We ran GGA-PBEsol on Nb3VW2 (P3m1) and found that its V/N is 16.1 Å^3/atom. When Hf3Se4Te2 (P-3m1) is calculated with rVV10, the N(E) within ~0.2 eV of E_F is 0.205 states/eV per atom, the G_H is 20.55 GPa, the E_Hill is 50.88 GPa, the stiffness matrix element C11 is 92.02 GPa, the stiffness matrix element C12 is 19.15 GPa and the stiffness matrix element C13 is 12.48 GPa. We ran HLE16 on Ag3AuTe2 (R32) and found that its electron band mass is 0.33 m_e. We ran LAK on monoclinic Zn2Cd2Se3Te (Pm) (remark: doubtful: it includes the strain energy of another functional's geometry) and found that its formation energy from the elements is -0.77 eV atom⁻¹. We ran HSE06+D3(BJ) on trigonal Sn3ZrSSe7 (P3m1) and found that its theoretical lowest direct band-gap energy E_dir is 1.475 eV and its harmonic mean of the directional hole effective masses is 0.408 m_e. We ran r2SCAN meta-GGA on chalcopyrite MgSiN2 (at a pressure of 10 GPa) and found that its lattice parameter a is 4.540 angstrom, its c-axis lattice parameter is 7.793 angstrom, its theoretical density is 3.325 g cm⁻³, its avg. NN distance r_NN is 1.809 angstrom, its shortest center-to-vertex distance in the N coordination polyhedron is 1.729 angstrom and its longest N–neighbour distance in the first coordination sphere is 1.729 angstrom. Measurements on MgSiN2 (Pna21) at ambient pressure find a density of 3140 kg/m³ (ceramic, 300 K). We ran HSE06 hybrid DFT on tetragonal MoSnY2O8 (I-4) and found that its theoretical lowest direct band-gap energy E_dir is 4.194 eV. We ran r2SCAN meta-GGA on cubic In2Pd (Fm-3m) and found that its V/N is 21.8 Å^3/atom. When tetragonal AuCs5O2Se (P4/mmm) is calculated with DFT-LDA, the electron band mass is 0.90 m_e. When monoclinic Al3Cu6SrBa2 (C2/m) is calculated with HSE06 hybrid DFT, the theoretical bandgap is 0.00 eV. We ran r²SCAN+SOC on trigonal GePb2 (P3m1) and found that its N(E) within ~0.4 eV of E_F is 0.226 states/eV per atom. We ran DFT-LDA on Al6PAs4Sb (P3m1) (on the lattice of Ga6PAs4Sb) and found that its theoretical lowest direct band-gap energy E_dir is 0.524 eV. When trigonal Ti3HfS3Se5 (P3m1) is calculated with DFT-LDA, the theoretical bandgap is 0.00 eV. When tetragonal Ti2Si2TeSe (P4mm) (in the unit cell of Zr2Si2TeSe) is calculated with DFT-LDA (remark: doubtful: a control may not isolate what it is meant to, or may not be quite as described), the N(E) within ~0.2 eV of E_F is 0.252 states/eV per atom. We ran GGA-PBEsol on HP-SnPdLa and found that its lattice parameter a is 7.594 angstrom, its c-axis lattice parameter is 4.177 angstrom, its theoretical density is 8.692 g cm⁻³ and its avg. NN distance r_NN is 2.928 angstrom. When orthorhombic AuRhPt2Ba2B4 (C222) is calculated with PBEsol+DMFT, the largest long-lived d-shell local moment in the paramagnetic state is 0.060 Bohr magnetons, the maximum instantaneous local moment of a d shell is 1.238 Bohr magnetons and the quasiparticle mass enhancement factor m*/m_b is 1.010.